DFT results

Q: What does RPBE give for orthorhombic LaSnBi(130) in Cmcm, #63?
A: The adsorption energy of O by RPBE is -2.16 eV.

Task: estimate the r²SCAN result for cubic Cu3AlS4(211) in P-43m, #215.
Answer: surface energy 0.69 J/m²

Task: estimate the r²SCAN result for triclinic Mn3Fe(010) in P1, #1.
Answer: surface energy 1.96 J/m²

Task: estimate the HSE06, as a correction to r²SCAN+rVV10 result for the (110) surface of AgAlTe2 in I-42d.
Answer: ionisation energy by HSE06 5.64 eV and electron affinity by HSE06 at the most stable face 3.33 eV

Q: What does r²SCAN give for a neutral Vac_S center in tetragonal Zn2GeS4 in I-42m, #121?
A: The change of the net moment by a vacancy is 0.00 μB.

Q: What does HSE06 give for Bi3ScO6 in Ia-3?
A: The calculated band gap is 3.26 eV.

Q: What does r²SCAN give for the (0001) surface of Mo2AlC MAX phase in P63/mmc?
A: The surface energy is 2.49 J/m².

Q: What does HSE06 give for TlGeS2 in Pnma?
A: The calculated least direct gap is 2.35 eV.

Task: estimate the the study of doping limits (r²SCAN, against HSE06's band edges) result for orthorhombic In5P3Te3 in Pmm2, #25.
Answer: n-type doping limit below the conduction-band bottom -0.35 eV, p-type doping limit above the valence-band top -0.39 eV and lower doping limit -0.39 eV

Task: estimate the r²SCAN result for triclinic Bi8In3Nb4MoO28 in P1, #1.
Answer: bulk modulus 89 GPa

Task: estimate the r²SCAN result for tetragonal CuBe2GaS4(110) in I-4, #82.
Answer: surface energy 1.11 J/m²

Q: What does the study of a defect (r²SCAN, against HSE06's band edges) give for a H_i center in tetragonal ZrSiO4 in I41/amd, #141?
A: The defect's formation energy in mid-gap, under the growth that favours it is 1.34 eV.

Task: estimate the r²SCAN result for ZrAg2 in I4/mmm.
Answer: formation energy -0.04 eV per atom

Q: What does r²SCAN give for Cu5Ge2Se7 in C2?
A: The shear modulus is 28 GPa and the Young's modulus is 74 GPa.

Task: estimate the r²SCAN result for tetragonal Ta5Be2As in I4/mcm, #140.
Answer: formation energy -0.40 eV per atom

Task: estimate the r²SCAN result for monoclinic Sc2CuGe(11-2) in P21/m, #11.
Answer: surface energy 1.22 J/m²

Task: estimate the r²SCAN result for triclinic La7ErNb24O72 in P1, #1 (remark: 4f moments left out).
Answer: net magnetic moment 0.00 μB per atom

Task: estimate the r²SCAN result for monoclinic Tb2C2Te in C2/c, #15.
Answer: density 7.67 g/cm³, energy above competing phases -41 meV/atom and states at Fermi level 0.20 per eV per atom

Task: estimate the r²SCAN+D4 result for Y6C2N in C2/m.
Answer: density 4.75 g/cm³, energy above competing phases 24 meV/atom and states at Fermi level 0.54 per eV per atom

Task: estimate the HSE06 result for K2SnO3 in Pnma.
Answer: calculated least direct gap 3.93 eV and calculated band gap with spin-orbit coupling 3.93 eV

Q: What does r²SCAN give for orthorhombic MnSeO3 in Pnma, #62?
A: The bulk modulus is 88 GPa.

Task: estimate the r²SCANh result for monoclinic Ag4CdGe2S7 in Cc, #9 (elements: metals).
Answer: energy of the cheapest swap of two unlike atoms 0.01 eV

Task: estimate the r²SCAN result for orthorhombic La2TaN3 in Immm, #71.
Answer: volume 16.3 Å³ per atom

Task: estimate the r²SCAN result for orthorhombic MgNi2Si2 in Cmcm, #63.
Answer: volume 13.9 Å³ per atom

Q: What does r²SCAN give for tetragonal Pt2CuIn(110) in P4/mmm, #123?
A: The work function is 4.39 eV.

Task: estimate the a calculation of effective masses (r²SCAN on HSE06's structure, without spin-orbit coupling) result for orthorhombic Mg2InAsN4 in Pmn21, #31.
Answer: holes' distance to the next band at their edge 0.29 eV

Task: estimate the r²SCAN result for orthorhombic Sr3Ni7N4(001) in Immm, #71.
Answer: adsorption energy of O by r2SCAN -0.59 eV, adsorption energy of C by r2SCAN 2.91 eV and adsorption energy of C less that of O by r2SCAN 3.496 eV

Q: What does r²SCAN give for rhombohedral NaSmO2 in R-3m, #166 (elements: metals)?
A: The energy of the cheapest swap of two unlike atoms is 0.51 eV.

Task: estimate the PBEsol result for orthorhombic GaZr6N4 in Cmcm, #63.
Answer: formation energy -1.56 eV per atom

Q: What does r²SCAN+rVV10 give for c-Na3PSe4?
A: The volume is 23.7 Å³ per atom.

Q: What does HSE06 give for K3Mg2F7 in I4/mmm?
A: The calculated least direct gap is 9.20 eV.

Task: estimate the r²SCAN result for the (10-1) surface of Sc5ZrN6 in C2/m.
Answer: surface energy 1.43 J/m²